Calculated properties

Formula; Symmetry; Case; Method; Interaction energy of the pair (negative for attraction) [eV]
Hf₄S₅ClSe₂; Cm, monoclinic; small pair separation; r2SCAN+D3(BJ); 0.002